DFT results

The band of the torsion of CH3 bonded to N (one mode per cell) at the reacting site after the step N-H* + Hf(NEtMe)4 → N-Hf(NEtMe)3* + HNEtMe on α-cristobalite SiO2(101) with a surface NH2 density of 4.9 nm⁻² (1.6 nm² supercell) was studied in r²SCAN+rVV10 (remark: not checked against measurements; one of several forms of this termination; the product may have lower forms), where its per-cell infrared absorption intensity for light polarized normal to the surface equals 1.9 km/mol.

C on O's site next to C on O's site in beta-Ga2O3 (space group C2/m) (in its lowest form at each charge) was studied in HSE (remark: its two charges lie on unlike sites or axes; not checked against measurements), where its transition level (−/+) above Ev equals 2.92 eV, its pressure derivative of the (+1/-1) level position above the valence-band maximum equals 4 meV/GPa and its pressure coefficient of EC − ε(+1/-1) equals 42 meV/GPa.

one W atom on defective free-standing monolayer 1H-MoS2 (a single V_S in the upper face) under 2% biaxial tension was studied in HSE06+rVV10 on r²SCAN+rVV10 geometries (remark: the same calculation in r2SCAN+rVV10 missed its lab check), where its binding energy at the most stable site, relative to the free atom (positive = bound) equals 5.45 eV, its ETS (through-sheet penetration, free atom = 0) equals -3.20 eV, its energy of the lowest-energy site referenced to the adatom on the pristine sheet equals -1.13 eV and its transition-state energy of through-layer migration, adatom on the pristine layer as reference equals 1.11 eV.

A Zn atom (bonded to 5 O; 2.15 Å from the defect) at an O vacancy (charge 0; the missing O was bonded to 2 In and 3 Zn; nearest metals Zn at 2.0 Å, In at 2.0 Å, Zn at 2.1 Å, In at 2.2 Å and Zn at 2.5 Å) in a-InZnO (In:Zn = 1:2) was studied in r²SCAN (remark: such values missed their lab check; a learned potential made the glass; it may ionize in a larger cell), where its ⁶⁷Zn C_Q equals -15.5 MHz and its EFG asymmetry parameter η equals 0.23.

SiH3(NMe2) adsorbed on bare Si(100), with buckled dimers (p(2×2)) (molecular adsorption, coverage 0.85 nm⁻²) was studied in CCSD(T)-corrected RPA+rSE//r²SCAN+rVV10 (remark: not checked against measurements; at best metastable, as a reacted form is lower in r2SCAN+rVV10), where its electronic adsorption energy ΔE_ads, exothermic negative equals -1.82 eV.

MoHCp adsorbed on Mo(321) was studied in RPBE//rev-vdW-DF2 (remark: the same calculation in rev-vdW-DF2 missed its lab check), where its reaction energy of formation from solid molybdenum, gaseous CH4 and gaseous H2 equals 5.23 eV.

A C atom occupying an O lattice site in monoclinic ZrO2 (space group P2_1/c) (S = 1/2 center of charge +3 and roughly C1 symmetry, on the O site coordinated by 3 Zr at 2.09 Å on average) was studied in DD-PBE0 on HSE06 geometries, where its summed spin population Σρ(C) equals 0.51 electrons, its summed spin population Σρ(O) equals 0.29 electrons and its summed spin population Σρ(Zr) equals 0.20 electrons.

Within r²SCAN + a Boltzmann-Landauer line model, a polycrystalline fcc Au interconnect line with no liner (trench twice as deep as wide, 295 K, diffuse walls, grains as long as the conductor is wide) (remark: not checked against measurements; some of the line model's inputs missed their lab checks; the functionals differ widely on the bulk resistivity; the grain boundaries' resistance may not be converged; the grain boundaries' resistance may depend on the cell) is found to have a line resistance per unit length at 8 nm trench width of 1050 Ω/μm, a line resistance per unit length at 10 nm trench width of 568 Ω/μm, a line resistance per unit length at 15 nm trench width of 189 Ω/μm, a line resistance per unit length at 20 nm trench width of 88.2 Ω/μm and a line resistance per unit length at 50 nm trench width of 8.89 Ω/μm.

the aqueous [Cu(C7H6N2)(OH)(H2O)4]⁺ ion (octahedral, doublet, ligand bound by 1 ring N, protonated at ring N; ligand, in any protonation state: benzimidazole) was studied in B3LYP-D4/C-PCM with no outer waters, where its internuclear distance between the most positively charged H and the O bonded to it equals 0.971 angstrom, its zero point energy EZP equals 601.1 kJ/mol and its Cu coordination number equals 6.

Within rev-vdW-DF2, Ru(cyclo[C(CHCH3)CHCHCHCH])(EtCp) adsorbed on Ru(0001) (remark: this method missed its lab check) is found to have a reaction energy of formation from solid ruthenium, gaseous CH4 and gaseous H2 of 11.26 eV.

Within B2GP-PLYP-D3(BJ)//ωB97X-D3(BJ), the gas-phase dissociative electron attachment e⁻ + MoF4Cl → MoF3Cl + F⁻ (remark: not checked against measurements) is found to have a thermodynamic energy threshold E_thr at 0 K of 0.54 eV.

Within GGA-PBEsol, Ge:Hf0.5Zr0.5O2 in the antipolar Pbca phase, 25 cation% Ge (cell and ions relaxed to zero stress, single Hf12Zr12Ge8O64 SQS cell) (remark: not checked against measurements) is found to have a shortest lattice parameter of the pseudocubic cell of 4.974 angstrom, an intermediate-length cell edge in the pseudocubic setting of 5.049 angstrom and a longest pseudocubic axis of 5.176 angstrom.

gaseous Cu(NEtMe) was studied in ωB97M-V//PBE0-D3(BJ), where its ground-state spin multiplicity equals 1.

amorphous HfO2, initial OH coverage 6.7 nm⁻², adsorbed HCl amount 1.7 nm⁻² (surface unit cell of 1.20 nm²) was studied in r²SCAN+rVV10 (remark: one patch of a glass that a learned potential made), where its mean net atomic charge (Bader) before modification, surface Hf that gains 1 added Cl neighbours equals 2.71 e, its q_Hf from Bader analysis, averaged over surface Hf with 1 bonded added Cl, after modification equals 2.70 e, its initial mean bond distance to back-bonded O neighbors, intact bonds, for surface Hf that takes up 1 added Cl equals 2.144 angstrom and its mean d(Hf–O) of intact back bonds, post-modification, surface Hf with 1 added Cl equals 2.159 angstrom.

the reaction Rh(acac)* + O* → Rh* + CH3C(O)2CHC(CH3)O* on Rh(111) (acac: acetylacetonate) was studied in optB88-vdW//rev-vdW-DF2 (remark: the same calculation in rev-vdW-DF2 missed its lab check; the saddle is only one stage's, and another may be higher; DFT didn't follow the whole path), where its activation energy Ea (reference: reactants adsorbed separately) equals 1.38 eV.

polar orthorhombic Hf0.5Zr0.5O2 (space group 29) with cation-site Zn at 3.12% and compensating O vacancies on 1.56% of the O sublattice (biaxially strained (+2%) (001) film, one Zr16Hf15ZnO63 special quasi-random supercell, monodomain state, direction 1 the long axis and direction 3 the polar axis, with P measured from fluorite) was studied in r²SCAN (remark: not checked against measurements), where its elastic constant C44 equals 77 GPa, its elastic constant C55 equals 56 GPa and its elastic constant C66 equals 91 GPa.

An O atom (bonded to 2 In, 1 Ga and 1 Zn; 3.87 Å from the defect) at an O vacancy holding one H (charge +1; as H on metal; the missing O was bonded to 3 In and 1 Ga; nearest metals Ga at 1.9 Å, In at 2.2 Å, In at 2.4 Å, In at 2.5 Å and Ga at 3.4 Å) in amorphous mixed oxide of indium, gallium and zinc in the atomic proportions 2:1:2 was studied in HSE06 on r²SCAN geometries (remark: such values missed their lab check; a learned potential made the glass), where its NQCC C_Q for ¹⁷O equals 0.88 MHz.

A surface O atom (bonded to 5 Mg, and to C of the adsorbate; 0.1 Å above the adsorbate-free surface's top heavy atom) beside intact adsorbed CO2 on clean (100)-oriented MgO surface (surface coverage 0.71 nm⁻²) was studied in r²SCAN ΔSCF on r²SCAN+rVV10 geometries, where its O 1s binding energy (referenced to the vacuum level of the adsorbate-free surface, calibrated to one measured line) equals 536.35 eV, its O 1s BE shift from the substrate signal equals 2.48 eV, its initial-state part of BE(O 1s) − BE(substrate O 1s) equals 2.19 eV and its final-state term of ΔEB(O 1s) relative to the substrate peak equals 0.29 eV.

a substitutional fluorine impurity (F_O) in amorphous In-Ga-Zn-O of composition In:Ga:Zn = 5:1:6 (mean value over the sites) was studied in HISS (remark: a learned potential made the glass; not checked against measurements; some sites trap no further electrons; some of its traps are shallow in r2SCAN, and may ionise in a larger cell), where its transition level (−/+) below Ec equals -0.69 eV.

Within ωB97M-V/C-PCM//B3LYP-D4, the splitting of the Si(OH)-Si bond by OH⁻ at a (111)-type corner atom of a water-solvated ten-atom silicon cage with dangling bonds saturated by hydrogen (explicit solvation by 3 extra waters, 1 molar etchant, direct channel, not via an adduct) (remark: this method missed its lab check; a lower path may exist) is found to have a ΔG‡(25 °C, largest rise from reactants or any earlier minimum) of 83.1 kJ/mol and a per-bond log10 TST rate (rate in s⁻¹) for 1 M etchant at T = 25 °C of -1.8.

An O atom (bonded to 2 In and 1 Ga; 3.25 Å from the defect) at interstitial H (charge -1; as a hydroxyl; nearest metals Ga at 2.4 Å, In at 2.6 Å, In at 2.7 Å, In at 3.2 Å and In at 3.2 Å) in amorphous mixed oxide of indium, gallium and zinc in the atomic proportions 2:2:1 was studied in LAK on r²SCAN geometries (remark: such values missed their lab check; a learned potential made the glass; metals trap two of the electrons, and in HSE06 such forms are almost never as stable as charge +1; includes a lasting rearrangement of the glass), where its NQCC C_Q for ¹⁷O equals 3.48 MHz.

the gas-phase reaction Ti(OMe)3(OiPr) → TiH(OMe)3 + Me2CO was studied in PBE0-D3(BJ) (remark: not checked against measurements), where its reaction enthalpy change, ΔH_rxn (298 K) equals 202.0 kJ/mol and its ΔS(298 K, 1 bar) for the reaction equals 170 J/(mol K).

Within r²SCAN, ScPd (space group Pm-3m) (remark: not checked against measurements) is found to have a square of the Drude plasma energy, (ħω_p)² of 46.1 eV².

Co/Si-terminated CoSi(100): SiIOC(CH3)(CHC(CH3)(O))* -> SiOC(CH3)(CHC(CH3)(O))* + I* was studied in r²SCAN+rVV10//rev-vdW-DF2 (remark: the same calculation in rev-vdW-DF2 missed its lab check; close to its periodic image, so may depend on the cell's size; the slab's lower magnetic state isn't used), where its Ea from the adsorbed reactant equals 0.78 eV.

Within r²SCAN ΔSCF on HSE06 geometries, the mean line of the regular Hf atoms inside the amorphous HfO2 in a stack of atomistic model 2 of the all-amorphous HfO2-on-SiO2 stack (remark: one small model of the interface) is found to have an offset of the Hf 4f binding energy, referenced to the amorphous HfO2 VBM, from the vacuum-referenced value for HfF4 vapor of -10.77 eV.

the gas-phase reaction RuO4 + SiCl(OSiH3)3 → RuO3(OSi(OSiH3)3)Cl (second reactant: a molecular model of a chloride; surface modeled: silica) was studied in transition-state theory with Eckart tunneling on ωB97M-V//ωB97X-D3(BJ) (remark: not checked against measurements), where its log₁₀ of the rate coefficient in cm³ molecule⁻¹ s⁻¹ at 100 °C in the high-pressure limit equals -34.9, its log₁₀ of the rate coefficient in cm³ molecule⁻¹ s⁻¹ at 200 °C in the high-pressure limit equals -30.9, its log₁₀ of the rate coefficient in cm³ molecule⁻¹ s⁻¹ at 300 °C in the high-pressure limit equals -28.2 and its log₁₀ of the rate coefficient in cm³ molecule⁻¹ s⁻¹ at 400 °C in the high-pressure limit equals -26.3.

the gas-phase dissociative electron attachment e⁻ + AlMe2(StBu) → AlMe(StBu) + CH3⁻ was studied in B2GP-PLYP-D3(BJ)//ωB97X-D3(BJ) (remark: not checked against measurements), where its thermodynamic energy threshold E_thr at 0 K equals 3.44 eV.

Within ωB97M-V/SMD//B3LYP-D4, rupture of the Si–O bond of Si(OH)3-OSi(OH)3 (a molecular model of SiO2) by H2PO4⁻-assisted water attack in aqueous medium (plus 3 explicit H2O, etchant conc. 1 M, proceeding associatively on a path other than the lowest found) (remark: this method missed its lab check) is found to have a ΔG‡(25 °C, largest rise from reactants or any earlier minimum) of 66.7 kJ/mol.

Within HSE06-D3//r²SCAN+rVV10, EtOH adsorbed on 4H-SiC(0001), with one OH on each top Si atom (molecular adsorption, coverage 1.02 nm⁻²) (remark: not checked against measurements; an idealized termination) is found to have an electronic adsorption energy ΔE_ads, exothermic negative of -0.54 eV.

Within ωB97M-V//ωB97X-D3(BJ), the gas-phase dissociation Ru(dmpd)⁺ → Ru⁺ + dmpd (dmpd: 2,4-dimethylpentadienyl) (remark: not checked against measurements; unsure, as CCSD(T) disagrees; an atom's spin-orbit lowering may be too small) is found to have an energy of dissociation at 0 K of 4.33 eV.

the reaction CH3CCH* → CH2CCH* + H* on Si-terminated TaSi2(10-12) was studied in optB88-vdW//rev-vdW-DF2 (remark: the same calculation in rev-vdW-DF2 missed its lab check), where its Ea from the adsorbed reactant equals 0.74 eV and its TS energy vs. gas-phase reactant equals -1.72 eV.

Within r²SCAN, the stacking fault on (0 0 1) with displacement vector 1/4[1 1 0] in C54 TiSi2 (with a the shortest axis and c the longest) is found to have an excess volume per unit area of 0.09 angstrom, a shortest silicon-silicon distance of 2.51 angstrom, a minimum Si-Ti distance of 2.54 angstrom and a shortest titanium-titanium distance of 3.18 angstrom.